DFT results

In the lab, TiO2 (I41/amd) shows a bulk modulus of 183 GPa (anatase). anatase titanium dioxide was studied in r²SCAN+U, where its bulk modulus equals 198 GPa.
Within HSEsol, monoclinic Fr₂CuAlF₆ (space group C2/m) is found to have a calculated band gap of 3.81 eV.
orthorhombic LiCuIn₂Te₄ (space group P222₁) was studied in r²SCAN+rVV10, where its density equals 5.42 g/cm³, its energy above competing phases equals 6 meV/atom and its cohesive energy equals 3.17 eV/atom.
triclinic SnS₆ (space group P1̄) was studied in r²SCAN+rVV10, where its bulk modulus equals 15 GPa.
Within r²SCAN+U+rVV10, trigonal TiMoF₈ (space group P3̄) is found to have a density of 3.32 g/cm³ and an energy above competing phases of 13 meV/atom.
tetragonal CaAs₂Se₄ (space group P4₁2₁2) was studied in DFT (r2SCAN), where its volume equals 29.3 Å³/atom.
trigonal GeSb₄Se₄ (space group P3̄m1) was studied in r²SCAN+D4, where its shear modulus equals 17 GPa and its Young's modulus equals 43 GPa.
NaSr11Ti8V4N24 (space group P4mm) was studied in DFT-PBEsol (remark: the magnetic order is undecided), where its magnetic moment equals 0.00 μB/atom.
Within r²SCAN+U, monoclinic CuNiCoFeO₄ (space group Cm) is found to have a density of 6.00 g/cm³ and an energy above competing phases of 32 meV/atom.
Within DFT (r2SCAN), rhombohedral LaYH₄ (space group R3̄m) (remark: the crystal is unstable) is found to have an energy to give off H2 of 2.07 eV per molecule.
monoclinic Cu₄Ti₃O₈ (space group P2/m) was studied in DFT (r2SCAN), where its volume equals 12.0 Å³/atom.
cubic InVO₃ (space group Pm3̄m) was studied in DFT (r2SCAN), where its bulk modulus equals 204 GPa.
Li7O3 (space group Pmmn) was studied in DFT (r2SCAN), where its volume equals 9.6 Å³/atom.
Within DFT (r2SCAN), Y2TiFe6Os3B6 (space group R-3m) is found to have a magnetic moment of 0.00 μB/atom.
monoclinic LiNbFe₂P₂ (space group P2₁/m) was studied in DFT (r2SCAN), where its bulk modulus equals 115 GPa.
Within hybrid DFT (HSE06), rhombohedral Be₃B₆C₂ (space group R3̄c) is found to have a calculated band gap of 0.00 eV.
monoclinic La₆Gd₂O₁₁ (space group Pm) was studied in DFT (r2SCAN), where its formation energy equals -3.52 eV/atom.
MgB2C2 (space group Pbcn) was studied in hybrid DFT (HSE06), where its calculated least direct gap equals 1.80 eV.
Within DFT (r2SCAN), ZnPd2SiO5 (space group P2/m) is found to have a density of 5.78 g/cm³, an energy above competing phases of 118 meV/atom, a cohesive energy of 4.70 eV/atom and a states at Fermi level of 0.05 per eV per atom.
monoclinic Zn₂CrS₄ (space group C2/m) was studied in r²SCAN+rVV10, where its largest atomic moment equals 2.80 μB, its magnetisation equals 0.00 T and its lead of parallel spins over the best other order equals -7 meV per magnetic atom.
rhombohedral Zr₃NbC₄ (space group R3̄m) was studied in DFT (r2SCAN), where its volume equals 12.6 Å³/atom.
orthorhombic PtTiF₇ (space group Ccce) was studied in r²SCAN+rVV10, where its formation energy equals -2.46 eV/atom.
Within DFT (r2SCAN), tetragonal Mn₃Ni₄Ge (space group P4/mmm) is found to have a density of 7.98 g/cm³, an energy above competing phases of 43 meV/atom, a cohesive energy of 4.29 eV/atom and a states at Fermi level of 0.35 per eV per atom.
Within r²SCAN+rVV10, AuTaSbS5 (space group P4/nmm) is found to have a formation energy of -0.28 eV/atom.